First-principles data

Compound, Space group, Method, Result
scandium magnesium aluminum carbide (ScMg3Al5C6), Cm, r²SCANh, calculated electronic band gap 1.99 eV
intermetallic K4AgAu, I422, DFT (PBEsol), formation energy per atom 0.02 eV atom⁻¹